tetragonal NbRe4Ta2W2 [I4/mmm, tetragonal], (219) surface plane | DFT (r2SCAN) | vacuum work function: 4.2 eV
cubic Ge7Ni16Ta6 [Fm-3m, cubic], (100) surface plane, spin polarization neglected | DFT (r2SCAN) | vacuum work function: 5.0 eV